Simulation summary

rev-vdW-DF2//r²SCAN+rVV10 gives a full inhibitor layer of pinacolborane (bound by HBpin + H* → BC6H12O2* + H2) on a-HfO2 (6.7 OH/nm²) (3.3 molecules per nm² in a 1.19 nm² surface cell) (remark: r2SCAN+rVV10 missed its lab check on layers' densities and losses; one patch of a glass that a learned potential made; sensitive to the site; the full layer is bonded otherwise than a lone molecule) a mean reaction energy, ΔE_rxn, per molecule of -1.34 eV and a reaction energy for refilling the vacancy left by the most weakly bound molecule of -0.84 eV. DFT-PBEsol predicts that Cl-doped Σ3 (111)[1-10] symmetric tilt grain boundary of fcc Cu (one solute per 0.66 nm² of boundary area) (remark: the same calculation in r2SCAN missed its lab check) has a solute segregation energy to the lowest-energy site from a substitutional site in bulk Cu (negative if bound) of 0.00 eV. rev-vdW-DF2 predicts that the decomposition of surface-bound CHOH to surface-bound CH and OH on silicon-terminated CoSi2(111) (remark: this method missed its lab check) has an activation energy from the adsorbed reactant of 0.47 eV. ωB97M-V//ωB97X-D3(BJ) gives the gas-phase dissociation SnMe(NH2) → Sn(NH2) + CH3 (remark: not checked against measurements) a bond dissociation energy D_0 of 2.47 eV. r²SCAN + transition-state theory with r²SCAN vibrations predicts that the Pd-site vacancy at the Pd/Si-terminated surface of the Fe2P-type Pd2Si(10-10) slab (unreconstructed, termination with the lowest surface energy) (remark: this method missed its lab check on pure metals' adatoms; the vibrations may not be converged with the k-points; a lower path may exist; the crystal distorts easily, so it may depend on the cell; may be far off, as the crystal is nearly unstable) has a decimal logarithm of the defect diffusivity in cm²/s for surface migration across [001] at 300 °C of -13.2, a log10 of the surface mass-transport diffusivity δD (cm³/s) at 100 °C across [001], stoichiometric crystal of -34.1, a log10 of the surface mass-transport diffusivity δD (cm³/s) at 300 °C across [001], stoichiometric crystal of -25.7 and a log10 of the surface mass-transport diffusivity δD (cm³/s) at 400 °C across [001], stoichiometric crystal of -23.4. r²SCAN+rVV10 predicts that the reaction Zr-O + NH3 → Zr-NH2 + H-O of one molecule with one Zr-O bond in amorphous ZrO2 (at one 2.02 Å bond picked for a low transition state, with the attacked Zr bonded to 6 O, and the leaving O to 3 Zr at angles of 130° and 132° to the bond) (remark: barely checked against measurements; a learned potential made the glass; other bonds change too; probably about 0.2 eV too low, to judge by coupled cluster on molecules; the search is unsure in glasses with a metal; the attacked bond doesn't fully break) has an ETS (vs. free gas + empty glass) of 0.53 eV. HSE06 ΔSCF on r²SCAN geometries predicts that an O atom (neighbours Ga at 1.83 Å (which has 5 O), Zn at 1.90 Å (4 O), Zn at 1.94 Å (4 O); 3.6 Å from the defect) at an O vacancy holding one H (charge +1; as H on metal; the missing O was bonded to 2 In and 2 Ga; nearest metals Ga at 1.9 Å, In at 2.2 Å, Ga at 2.6 Å, In at 2.8 Å and In at 3.5 Å) in melt-quenched amorphous InGaZnO4 (quench rate 270 K/ps) (remark: not checked against measurements; a learned potential made the glass; without the cell's charged background, about 0.2 eV higher per unit of positive charge) has an O 1s core-level binding energy shift relative to the O average in the defect-free film of -0.79 eV. LAK on r²SCAN geometries gives InP (F-43m) at a substitutional Cd doping level of 3.1×10²⁰ cm⁻³ (In-site dopant fraction x = 1.56%) (neutral dopants in a periodic supercell, lattice constants fixed at the undoped r2SCAN+rVV10 values, without SOC) (remark: not checked against measurements) an impurity scattering potential for holes (rms matrix element times cell volume) at q = 0.46 Å⁻¹ and 0.16 eV from the valence band edge of 47 eV Å³. ωB97M-V without VV10//ωB97X-D3(BJ) predicts that gaseous Ta(NEt)I3 (name: (ethylimido)triiodotantalum) has a molecular dipole moment of 2.02 D. r²SCAN with half a core hole gives an O atom (of a hydroxyl; neighbours Zn at 2.08 Å (which has 4 O), Zn at 2.08 Å (4 O), Zn at 2.23 Å (4 O); H at 0.971 Å; 0.97 Å from the defect) at interstitial H (charge +1; as a hydroxyl; nearest metals Zn at 2.5 Å, Zn at 2.6 Å, Zn at 2.6 Å, Zn at 2.7 Å and Zn at 2.7 Å) in amorphous In-Zn oxide (In:Zn = 1:1) (remark: such values missed their lab check; a learned potential made the glass; the structure isn't a minimum in HSE06; includes a lasting rearrangement of the glass) an O K-edge onset energy relative to that of the same atom in the defect-free cell of 2.29 eV and an O K-edge XANES centroid shift (same atom, with defect minus without) of 1.22 eV. rev-vdW-DF2 gives cyclo[CH2CH2CH2CH2CHCH] adsorbed on Ir(111) (remark: this method missed its lab check) an adsorption energy, with more negative values meaning stronger binding of -1.37 eV and a formation energy referenced to gas-phase CH4 and H2 of 3.86 eV. DFT-r2SCAN predicts that an interstitial H atom near the interface of Al2O3 with GaN(0001) (5.1 Å into the GaN from interface 2, the N face, (000-1), of GaN against Al2O3, bonded to 1 N at charge +1, bonded to 3 Ga at charge -1, Fermi level at the VBM of GaN, against H2 molecules) (remark: one site in one model; not checked against measurements) has a formation energy of the +1 charge state of -0.19 eV, a formation energy of the 0 charge state of 2.90 eV and a formation energy of the -1 charge state of 4.31 eV. LAK gives SrPtSi (P213) (r2SCAN structure) a product of bulk resistivity and electron mean free path, ρ₀λ, for constant mean free path of 40.7 ×10⁻¹⁶ Ω m². one-shot HSE06 on r²SCAN+rVV10 orbitals and geometries predicts that a t-Hf0.5Zr0.5O2 (101) slab in vacuum (P42/nmc, 5 cation layers) (indices in the a, b, c = 3.6, 3.6, 5.2 Å setting, Hf/Zr alternating plane by plane, after adsorption of 3 H2O per side per 45 Å² cell) (remark: not checked against measurements) has a parent-crystal ΔE vs. bulk monoclinic (P21/c) of 125.9 meV per cation. DFT-r2SCAN predicts that the tetragonal P42/nmc phase of HfO2 with Al (12.5% of cation sites) and Ce (6.25% of cation sites), charge-balanced by vacancies on 3.12% of the O sublattice (0 GPa, Hf26Al4Ce2O62 quasirandom supercell, single configuration) (remark: not checked against measurements; the tetragonal cell is distorted, and is tetragonal only on average) has an orientationally averaged ε∞ of 4.61. a collision-limit estimate on ωB97M(2)//PBE0-D3(BJ) gives the gas-phase reaction [InCl2I]2 → 2 InCl2I (remark: not checked against measurements) an upper-limit estimate of log10(k∞ / s⁻¹) at T = 200 °C of 5.2, an upper-limit estimate of log10(k∞ / s⁻¹) at T = 300 °C of 7.6 and an upper-limit estimate of log10(k∞ / s⁻¹) at T = 400 °C of 9.4. DFT (LDA) predicts that Mo-substituted orthorhombic Pca2_1 Hf0.5Zr0.5O2 (Mo on 12.5% of cation sites) compensated by vacancies on 6.25% of cation sites (unstressed, one Zr14Hf12Mo4O64 special quasi-random structure, single-domain, long axis labelled 1, positive 3 along the polarization relative to the fluorite parent phase) (remark: not checked against measurements) has an elastic tensor component C11 of 213 GPa, an elastic tensor component C22 of 299 GPa, an elastic tensor component C33 of 270 GPa, an elastic tensor component C23 of 79 GPa, an elastic tensor component C13 of 34 GPa and an elastic tensor component C12 of 87 GPa. r²SCAN+rVV10//rev-vdW-DF2 gives the reaction SiH3I* → SiH3* + I* on Si-terminated C54-TiSi2(111) precovered with 15.4 Si per nm² (1.36 nm² cell) (remark: not checked against measurements; the surface itself rearranges; the layer rearranges into a lower form than its reference; the layer is metastable) a ΔE_rxn (species adsorbed separately) of -1.65 eV. r²SCAN+rVV10//rev-vdW-DF2 predicts that the reaction Mo(N(CH3)2)* → Mo* + N(CH3)2* on Mo/N-terminated β-Mo2N(001) (remark: the same calculation in rev-vdW-DF2 missed its lab check) has an activation energy from the adsorbed reactant of 0.80 eV. optB88-vdW//rev-vdW-DF2 predicts that RhCp(CO)2 adsorbed on Rh(211) (remark: the same calculation in rev-vdW-DF2 missed its lab check; a bond is so stretched that an adsorbate may be little more than its pieces) has an adsorption energy, with more negative values meaning stronger binding of -4.64 eV and a formation energy relative to Rh(s), CH4(g), H2O(g) and H2(g) of 5.33 eV. DFT (LDA) gives tin-doped Hf0.5Zr0.5O2 in the polar Pca2_1 phase, Sn on 6.25% of cation sites (unstressed, one Hf15Zr15Sn2O64 special quasi-random structure, single-domain, long axis labelled 1, positive 3 along the polarization relative to the fluorite parent phase) (remark: not checked against measurements) an elastic tensor component C44 of 91 GPa, an elastic tensor component C55 of 92 GPa and an elastic tensor component C66 of 134 GPa. r²SCAN + Landauer transport predicts that the Σ51 (117)[1-10] symmetric tilt grain boundary in fcc Al (remark: this method missed its lab check) has an area-normalized resistance of 0.313 fΩ m², an average probability of electron reflection of 31.3 % and an area-normalised Landauer conductance, G/A of 1.001 ×10¹⁵ S/m². optB88-vdW//rev-vdW-DF2 predicts that the reaction SiH2N(C(CH3)(NCH(CH3)2))(CH(CH3)2)* → iPr-amd* + SiH2* on Co(0001) (iPr-amd: N,N'-diisopropylacetamidinate) (remark: the same calculation in rev-vdW-DF2 missed its lab check; the barrier may be far too high, as the path may not begin at the reactant's lowest pose; further bonds break past the saddle) has an activation energy from the adsorbed reactant of 1.13 eV. harmonic transition-state theory on optB88-vdW//rev-vdW-DF2 gives the elementary step CHCHCO* + * → CCHCO* + H* on Ni(111) (remark: the same calculation in rev-vdW-DF2 missed its lab check on barriers) a log₁₀ of the forward rate constant kf (s⁻¹) at 200 °C of 6.4, a log₁₀ of the forward rate constant kf (s⁻¹) at 300 °C of 7.6, a log₁₀ of the forward rate constant kf (s⁻¹) at 400 °C of 8.5 and a log10(k_rev/s⁻¹) at 300 °C, per site at unit coverages of 8.0. DFT (LDA) gives 3L-MoSe2 in the AbA/BcB/CaC configuration (sites labeled bottom to top, uppercase for anions, carriers induced equally by top and bottom gates, Fermi-Dirac occupations at 300 K, frozen geometry) (remark: not checked against measurements) a n_1/n_tot (layers numbered from the bottom) at electron doping n_tot = 1×10¹³ cm⁻² of 0.39, a n_2/n_tot (layers numbered from the bottom) at electron doping n_tot = 1×10¹³ cm⁻² of 0.44, a n_3/n_tot (layers numbered from the bottom) at electron doping n_tot = 1×10¹³ cm⁻² of 0.17, a n_1/n_tot (layers numbered from the bottom) at electron doping n_tot = 3×10¹³ cm⁻² of 0.38, a n_2/n_tot (layers numbered from the bottom) at electron doping n_tot = 3×10¹³ cm⁻² of 0.41 and a n_3/n_tot (layers numbered from the bottom) at electron doping n_tot = 3×10¹³ cm⁻² of 0.20. ωB97M-V//ωB97X-D3(BJ) gives the gas-phase dissociation Co(MeCp)(CO)⁻ → Co(CO) + MeCp⁻ (remark: not checked against measurements; spin-contaminated) a D(0 K) of 2.94 eV. DFT-r2SCAN predicts that the interstitial Frank partial in Si (Fd-3m, No. 227) (Burgers vector 1/3⟨111⟩, line along ⟨110⟩, fault plane (111), core structure: 5/7 ring, with every atom fourfold, dipole array with cores 19 Å apart) (remark: not checked against measurements) has a dislocation core energy per unit length (core radius rc = b) of 0.783 eV/Å, an E_core + Eel + ESF per unit length of dislocation of 1.090 eV/Å, a pre-logarithmic factor of the dislocation elastic energy of 0.439 eV/Å and an excess volume per unit length, ΔV/L of 0.3 Å³/Å. RPBE//rev-vdW-DF2 gives loss of one Cl atom from adsorbed SiClN(CH3)2 to the surface, forming SiN(CH3)2* and Cl*, on Si-terminated WSi2(112) in the tetragonal phase an activation energy from the adsorbed reactant of 0.40 eV. DFT-PBEsol predicts that the band of the Si-H stretch of SiH bonded to two Ge and Si (one mode per cell) at the reacting site after the step GeH4(g) → GeH3* + H* (at the two atoms of one dimer (bare Si and bare Si)) on clean Si0.25Ge0.75(001)-2×1 (2.5 nm² per periodic cell) (remark: the product may have lower forms) has a ν̃_harm of 2083 1/cm. rev-vdW-DF2 gives Ru(cyclo[CCH2CH2CHCHCH2CH2CH])(CO)3 on Ru(0001) (remark: a ligand is bound by another atom than usual) a maximum C-O bond length within the adsorbate of 1.25 Å and an intra-adsorbate Ru–O bond length of 2.29 Å. ωB97M-V//ωB97X-D3(BJ) gives the appearance of Cl⁺ from gaseous BCl2I under electron impact (co-products: BClI + 2 e⁻) (remark: not checked against measurements) a thermochemical threshold at 0 K of 18.09 eV. ωB97M-V//r²SCAN+rVV10 gives the reaction O-H* + O-AlCl2* → (O)2AlCl* + HCl (later ligand exchange; following O-H* + AlCl3 → O-AlCl2* + HCl; the grafted Al is bonded to one O and two OH of the surface) on hydroxylated α-Al2O3(0001) with 15.3 bridging OH/nm² (in-plane supercell area 1.37 nm²) (remark: not checked against measurements) a net reaction energy to the desorbed, separated products of 0.83 eV, a reaction energy to separated products at the most favorable site found of 0.76 eV, a ΔE(ads. products), pre-desorption reaction energy of 0.42 eV and an energy needed to release the adsorbed product into the gas phase of 0.41 eV.